Calculated properties

Within RPBE//rev-vdW-DF2, the reaction SiH3* → SiH2* + H* on Ru/Si-terminated CsCl-type RuSi(110) precovered with 14.4 Si per nm² (0.97 nm² cell) (remark: the surface itself rearranges; the barrier may be too high, as the path starts above the reactants' lowest state) is found to have an activation barrier from the adsorbed reactant of 1.16 eV and a reverse activation barrier from the separately adsorbed products of 1.04 eV. MoO2Br2* → MoO2Br* + Br* over Si-terminated Mo3Si(110) in the presence of 3.7 N(CH3)2 per nm² (1.35 nm² cell) was studied in optB88-vdW//rev-vdW-DF2 (remark: the same calculation in rev-vdW-DF2 missed its lab check on clean surfaces' barriers; the layer rearranges into a higher form than its reference, and a lower one may exist; the barrier may be too high, as the path starts above the reactants' lowest state; the search may have missed a lower arrangement of the layer), where its activation barrier from the adsorbed reactant equals 0.72 eV. the reaction Al(N(CH3)2)3* → Al(N(CH3)2)2* + N(CH3)2* on Al/Sc-terminated Al3Sc(111) precovered with 3.4 N(CH3)2 per nm² (2.03 nm² cell) was studied in RPBE//rev-vdW-DF2 (remark: the layer rearranges into a higher form than its reference, and a lower one may exist; the reactant is unbound in this method, so this means little), where its activation barrier from the adsorbed reactant equals 2.40 eV. Within optB88-vdW//rev-vdW-DF2, the reaction Al(C2H5)Cl2* → Al(C2H5)Cl* + Cl* on Al-terminated NiAl(100) (remark: the same calculation in rev-vdW-DF2 missed its lab check) is found to have an activation barrier from the adsorbed reactant of 0.23 eV and an energy of the transition state relative to the gas-phase reactant of -2.47 eV. Within r2SCAN+rVV10//rev-vdW-DF2, the reaction of 1,3-cyclohexadiene (chd*) to cyclo[CH2CHCHCHCHCH]* + H* on CO-covered Rh(111) with 7.9 CO per nm² (1.01 nm² cell, chd: 1,3-cyclohexadiene) (remark: the same calculation in rev-vdW-DF2 missed its lab check on clean surfaces' barriers; the slab's lower magnetic state isn't used) is found to have an activation barrier from the adsorbed reactant of 0.26 eV and a reverse activation barrier from the separately adsorbed products of 0.62 eV. Within optB88-vdW//rev-vdW-DF2, Si3H8* dissociation into SiH3SiHSiH3* and H* on the Si-terminated (112) surface of tetragonal WSi2 with 6.4 preadsorbed Br atoms per nm² (1.24 nm² cell) (remark: the same calculation in rev-vdW-DF2 missed its lab check on clean surfaces' barriers; the surface itself rearranges; the layer has a lower arrangement that the search missed; the layer rearranges into a higher form than its reference, and a lower one may exist) is found to have an activation barrier from the adsorbed reactant of 1.15 eV. HCHO* → CH2* + O* on the Al-terminated Ni2Al3(10-11) surface was studied in rev-vdW-DF2 (remark: this method missed its lab check), where its activation barrier from the adsorbed reactant equals 0.85 eV and its energy of the transition state relative to the gas-phase reactant equals -1.76 eV. Within rev-vdW-DF2, the dissociation of adsorbed Ir(CH2CHCH2)3 into adsorbed Ir(CH2CHCH2)2(CH2CHCH) and H on Ir(100) (remark: this method missed its lab check) is found to have an activation barrier from the adsorbed reactant of 0.54 eV and an energy of the transition state relative to the gas-phase reactant of -1.25 eV. the reaction SiBr2CH3* → SiBrCH3* + Br* on Si-terminated Mo5Si3(110) was studied in r2SCAN+rVV10//rev-vdW-DF2 (remark: the same calculation in rev-vdW-DF2 missed its lab check; the saddle is mainly another motion than the bond's breaking), where its activation barrier from the adsorbed reactant equals 0.20 eV. Within optB88-vdW//rev-vdW-DF2, the reaction CH3F* → CH3* + F* on Ni/Si-terminated NiSi(010) (axes b < a < c) (remark: the same calculation in rev-vdW-DF2 missed its lab check; a structure isn't fully relaxed) is found to have an activation barrier from the adsorbed reactant of 0.51 eV and an energy of the transition state relative to the gas-phase reactant of 0.26 eV. Al(CH3)3* → Al(CH3)2* + CH3* over CoAl(110) terminated by Al and Co, CH3 precoverage 6.6 nm⁻² (0.91 nm² cell) was studied in RPBE//rev-vdW-DF2 (remark: the layer rearranges into a higher form than its reference, and a lower one may exist; only an estimate, as no saddle converged; DFT didn't follow the whole path; the reactant is unbound in this method, so this means little), where its activation barrier from the adsorbed reactant equals 3.05 eV. the surface reaction Mo(NH3)(PF3)5(ads) → Mo(NH3)(PF3)4(ads) + PF3(ads) on Mo/N-terminated β-Mo2N(001) was studied in optB88-vdW//rev-vdW-DF2 (remark: the same calculation in rev-vdW-DF2 missed its lab check; a lower path, on which other bonds change too, may exist; only an estimate, as no saddle converged), where its activation barrier from the adsorbed reactant equals 1.19 eV. Within rev-vdW-DF2, the elementary step AlI3* → AlI2* + I* on the Al termination of Al3Ta(110) at 7.2 nm⁻² Br precoverage (1.4 nm² cell) (remark: this method missed its lab check on clean surfaces' barriers; the surface itself rearranges; the layer rearranges into a lower form than its reference; an adsorbed state may be short-lived; the layer has a lower arrangement that the search missed; counts from the reactant's rearranged layer; may include a further rebuilding of the surface) is found to have an activation barrier from the adsorbed reactant of 0.82 eV. the dissociation of adsorbed HCOOH into adsorbed HCO and adsorbed OH on Ru(0001) bearing 2.5 acetylacetonate ligands per nm² (1.59 nm² cell, acac: acetylacetonate) was studied in r2SCAN+rVV10//rev-vdW-DF2 (remark: the same calculation in rev-vdW-DF2 missed its lab check on clean surfaces' barriers), where its activation barrier from the adsorbed reactant equals 0.18 eV. the reaction Si2Cl6* → 2 SiCl3* on Si-terminated tetragonal MoSi2(112) precovered with 12.1 F per nm² (1.24 nm² cell) was studied in optB88-vdW//rev-vdW-DF2 (remark: the same calculation in rev-vdW-DF2 missed its lab check on clean surfaces' barriers; the surface itself rearranges; may include a further rebuilding of the surface; only an estimate, as no saddle converged), where its activation barrier from the adsorbed reactant equals 2.89 eV and its energy of the transition state relative to the gas-phase reactant equals 2.07 eV. Within optB88-vdW//rev-vdW-DF2, the reaction Al(C2H5)3* → Al(C2H5)2* + C2H5* on Al-terminated γ-TiAl(110) precovered with 8.8 CH3 per nm² (1.37 nm² cell) (remark: the same calculation in rev-vdW-DF2 missed its lab check on clean surfaces' barriers; the surface itself rearranges; the layer has a lower arrangement that the search missed; the search may have missed a lower arrangement of the layer; may include a further rebuilding of the surface; the layer is metastable) is found to have an activation barrier from the adsorbed reactant of 1.65 eV. Ru(CO)4(a) → Ru(CO)3(a) + CO(a) on Al-terminated RuAl(100) with 7.4 adsorbed CO per nm² (1.07 nm² cell) was studied in optB88-vdW//rev-vdW-DF2 (remark: the same calculation in rev-vdW-DF2 missed its lab check on clean surfaces' barriers; an adsorbed state may be short-lived), where its activation barrier from the adsorbed reactant equals 0.13 eV. the dissociation of adsorbed BBr2 into adsorbed BBr and Br on W(110) was studied in rev-vdW-DF2 (remark: this method missed its lab check), where its activation barrier from the adsorbed reactant equals 0.00 eV. the reaction Nb(Cp)* → Nb(cyclo[CCHCHCHCH])* + H* on Si-terminated NbSi2(10-12) precovered with 15.6 Si per nm² (1.53 nm² cell) was studied in rev-vdW-DF2 (remark: this method missed its lab check on clean surfaces' barriers; the surface itself rearranges; the layer rearranges into a lower form than its reference; an adsorbed state may be short-lived; the layer has a lower arrangement that the search missed; the saddle has no imaginary mode on a rigid slab; counts from the reactant's rearranged layer; the layer is metastable; the barrier may be too low, as DFT didn't follow the whole path; the saddle is mainly another motion than the bond's breaking), where its activation barrier from the adsorbed reactant equals 1.54 eV. Within optB88-vdW//rev-vdW-DF2, the reaction Si2H6* → SiH3SiH2* + H* on Si-terminated MnP-type RhSi(011) (axes b < a < c) precovered with 4.4 CH2CHCH2 per nm² (1.58 nm² cell) (remark: the same calculation in rev-vdW-DF2 missed its lab check on clean surfaces' barriers; an adsorbed state may be short-lived; the barrier may be too high, as the path starts above the reactants' lowest state; the layer rearranges into a higher form than its reference, and a lower one may exist; the saddle is mainly another motion than the bond's breaking) is found to have an activation barrier from the adsorbed reactant of 1.10 eV. the reaction cyclo[CH(SiH3)CHCHCHCH]* → (Cp)* + SiH3* on Si-terminated HfSi(210) (axes b < c < a) was studied in optB88-vdW//rev-vdW-DF2 (remark: the same calculation in rev-vdW-DF2 missed its lab check), where its activation barrier from the adsorbed reactant equals 0.43 eV and its energy of the transition state relative to the gas-phase reactant equals -1.45 eV. bond cleavage in CCHCHCHCC* to yield CHCHCHC* and C2* on the Si-terminated TiSi(210) slab (bulk cell with b < c < a) was studied in optB88-vdW//rev-vdW-DF2 (remark: the same calculation in rev-vdW-DF2 missed its lab check; a much lower path may exist), where its activation barrier from the adsorbed reactant equals 1.67 eV. Within RPBE//rev-vdW-DF2, the reaction Ni(CH2CHCH2)(Cp)* → Ni(CH2CHCH)(Cp)* + H* on Si-terminated NiSi2(111) precovered with 5.2 CH2CHCH2 per nm² (1.15 nm² cell) (remark: the surface itself rearranges; the layer rearranges into a lower form than its reference; the layer has a lower arrangement that the search missed; counts from the reactant's rearranged layer; the top may be too high, as its layer is in a higher form than the reactant's; the search may have missed a lower arrangement of the layer; the reactant is unbound in this method, so this means little) is found to have an activation barrier from the adsorbed reactant of 2.91 eV. the reaction Ti(CH2)* → Ti* + CH2* on Si/Ti-terminated C54-TiSi2(131) (axes a < b < c) was studied in optB88-vdW//rev-vdW-DF2 (remark: the same calculation in rev-vdW-DF2 missed its lab check), where its activation barrier from the adsorbed reactant equals 0.38 eV.